Calculated properties

Crystal	Space group	Method	Calculated minimum direct energy gap [eV]
Bi14O16(SO2)(SO4)4	C2	HSE06	1.96
silver tetrachloroaluminate	Cmmm	HSE06	3.66